Calculated properties

silicon-I, Au–Te defect pair (AuSi–TeSi), charge +1, spin 1, about C3v symmetry, nucleus: Si with 3 Si at 2.32 to 2.34 Å and 1 Au at 2.40 Å, 2.4 Å from the atom with the most spin, mean of 3 alike / DFT-HSE06 (remark: the ground state is unsure) / Voronoi atomic spin population ρ: 0.260 electrons / l = 0 projected spin population in the atom's PAW sphere: 0.011 electrons / local p-channel spin population (PAW-sphere projection): 0.096 electrons / integrated d spin density inside the atomic PAW sphere: 0.005 electrons
monoclinic hafnia, S–S defect pair (SO–SO), charge -1, spin 1/2, on the O site with 3 Hf at a mean 2.08 Å and the O site with 3 Hf at a mean 2.08 Å, about C1 symmetry, nucleus: S with 4 Hf at 2.43 to 2.89 Å and 4 O at 2.65 to 2.74 Å, part of the defect, 2.45 Å from the atom with the most spin / DD-PBE0 on HSE06 geometries / Voronoi atomic spin population ρ: 0.007 electrons
rutile germania, Ag atom occupying a Ge lattice site (AgGe), charge 0, spin 1/2, about D2h symmetry, nucleus: Ag with 6 O at 1.96 to 2.05 Å, part of the defect and with the most spin / PBEsol on HSE06 geometries / Voronoi atomic spin population ρ: 0.379 electrons
monoclinic ZrO2 (P21/c), Cl on O's site next to Sc on Zr's site, charge -1, spin 1/2, on the O site with 3 Zr at a mean 2.09 Å, about C1 symmetry, nucleus: Sc with 6 O at 2.03 to 2.61 Å and 1 Cl at 2.40 Å, part of the defect, 4.63 Å from the atom with the most spin / DD-PBE0 on HSE06 geometries / Voronoi atomic spin population ρ: 0.001 electrons
4H-silicon carbide, vanadium atom occupying a Si lattice site paired with a vacant C site, 4H polytype, charge 0, spin 1/2, on the hexagonal site of C and the hexagonal site of Si, about Cs symmetry, nucleus: Si with 3 C at 1.88 to 1.93 Å, 2.72 Å from the atom with the most spin / DFT-HSE06 / Voronoi atomic spin population ρ: -0.181 electrons / l = 0 projected spin population in the atom's PAW sphere: -0.026 electrons / local p-channel spin population (PAW-sphere projection): -0.072 electrons / integrated d spin density inside the atomic PAW sphere: -0.001 electrons
rutile SnO2 (P42/mnm), N on O's site next to Zn on Sn's site, charge 0, spin 1/2, about C1 symmetry, nucleus: Sn with 5 O at 2.02 to 2.11 Å and 1 N at 2.16 Å, 2.16 Å from the atom with the most spin / r²SCAN on HSE06 geometries / Voronoi atomic spin population ρ: -0.005 electrons
2H-aluminum nitride, Si–vacancy defect pair (SiAl–VN), charge -1, spin 1/2, about Cs symmetry, nucleus: Si with 3 N at 1.83 to 1.87 Å, part of the defect, 2.78 Å from the atom with the most spin / r²SCAN on HSE06 geometries / Voronoi atomic spin population ρ: 0.081 electrons
beta-Si3N4 (P63/m), Ge on Si's site next to Mg on Si's site, charge -1, spin 1/2, about Cs symmetry, nucleus: Si with 4 N at 1.72 to 1.74 Å, 3.41 Å from the atom with the most spin, mean of 2 alike / r²SCAN on HSE06 geometries / Voronoi atomic spin population ρ: 0.000 electrons
hafnon (hafnium orthosilicate), Ni atom occupying a Hf lattice site (NiHf), charge -1, spin 3/2, about Cs symmetry, nucleus: Si with 4 O at 1.62 Å, 2.82 Å from the atom with the most spin / r²SCAN on HSE06 geometries / Voronoi atomic spin population ρ: -0.001 electrons
diamond-cubic germanium (Fd-3m, no. 227), Ti interstitial defect (Ti<sub>i</sub>), at the measured lattice, charge +1, spin 3/2, about Td symmetry, nucleus: Ge with 4 Ge at 2.45 Å, 6.19 Å from the atom with the most spin, mean of 12 alike / DFT-HSE06 / Voronoi atomic spin population ρ: 0.004 electrons / l = 0 projected spin population in the atom's PAW sphere: 0.001 electrons / local p-channel spin population (PAW-sphere projection): 0.001 electrons
HZO (Pc, no. 7), N–Ta defect pair (NO–TaHf), polar orthorhombic phase, Hf and Zr in alternate (001) planes, charge -1, spin 1/2, on the O site with 2 Hf and 2 Zr at a mean 2.19 Å, about C1 symmetry, nucleus: Hf with 7 O at 2.03 to 2.29 Å, 3.82 Å from the atom with the most spin / DFT-HSE06 / Voronoi atomic spin population ρ: 0.003 electrons / integrated d spin density inside the atomic PAW sphere: 0.003 electrons
A-type lanthana, Co atom occupying a La lattice site (CoLa), charge +3, spin 5/2, about Cs symmetry, nucleus: La with 7 O at 2.32 to 2.75 Å, 3.4 Å from the atom with the most spin, mean of 2 alike / r²SCAN on HSE06 geometries (remark: a lower, rearranged state exists) / Voronoi atomic spin population ρ: 0.001 electrons